Computed values

Formula, Symmetry, Functional, Electronic part of the relative permittivity at the r²SCAN level
ScCuBaS₃, "Cmcm, No. 63", r2SCAN, 6.87
Pb₃BaO₄, "P3̄m1, No. 164", r2SCAN, 4.48